{"compound": "TaNb₃As₂P₂", "space_group": "Pmm2, No. 25", "system": "+1.2% uniaxial strain along [001]", "method": "DFT (r2SCAN)", "a-axis lattice constant [Å]": 3.369, "b lattice parameter [Å]": 3.396, "c-axis length [Å]": 11.74, "ρ [g/cm^3]": 8.299, "mean nearest-neighbour (NN) spacing [Å]": 2.562, "d_min(Ta–first shell) [Å]": 2.531}